First-principles data

transition-state theory on RPBE//r2SCAN+rVV10 predicts that the reaction H* + H* → H2(g) (recombinative desorption) at two neighbouring rebonded atoms at a step's foot (Si-H and Ge-H) on H-covered Si(001)-2×1 with rebonded SB steps (4.73 nm² cell) (remark: r2SCAN+rVV10 missed its lab check on barriers) has a decadic logarithm of the kinetic constant for passing over the barrier, k in s⁻¹, at 400 °C of 1.5, a decadic logarithm of the kinetic constant for passing over the barrier, k in s⁻¹, at 600 °C of 4.4, a decadic logarithm of the kinetic constant for passing over the barrier, k in s⁻¹, at 800 °C of 6.3 and a decadic logarithm of the kinetic constant for passing over the barrier, k in s⁻¹, at 1000 °C of 7.6.
transition-state theory on HSE06-D3(BJ)//r2SCAN+rVV10 gives the reaction SiH4(g) → SiH3* + H* (dissociative adsorption) at the two atoms of one dimer (bare Si and bare Si) on clean Si(001)-(2×1) surface, εxx = εyy = −1.5% (periodic surface cell, 2.29 nm²) (remark: r2SCAN+rVV10 missed its lab check on barriers) a lg(k/s⁻¹), adsorbed state → TS, at 800 °C of 10.6 and a lg(k/s⁻¹), adsorbed state → TS, at 1000 °C of 10.8.
transition-state theory on ωB97M-V//r2SCAN+rVV10 predicts that the reaction O-H* + B(OEt)3 → O-B(OEt)2* + EtOH (first ligand exchange) on α-cristobalite SiO2(101) with 4.9 single Si-OH groups per nm² (periodic surface cell, 1.63 nm²) (remark: r2SCAN+rVV10 missed its lab check on barriers; a higher saddle may lie on the way) has a lg(k/s⁻¹), adsorbed state → TS, at 100 °C of -2.1, a lg(k/s⁻¹), adsorbed state → TS, at 200 °C of 0.7, a lg(k/s⁻¹), adsorbed state → TS, at 300 °C of 2.6 and a lg(k/s⁻¹), adsorbed state → TS, at 400 °C of 3.8.